Calculated properties

According to derived from HSE06, and from the study of doping limits (r2SCAN, against HSE06's band edges), monoclinic Li₂HgSiTe₂S₂ in C2 has an energy difference between the n-type and p-type doping limits of 0.47 eV. At the derived from HSE06, and from the study of doping limits (r2SCAN+rVV10, against HSE06's band edges) level, monoclinic ordered CuAlTe₁.₅S₀.₅ in C2 shows an energy difference between the n-type and p-type doping limits of 1.06 eV.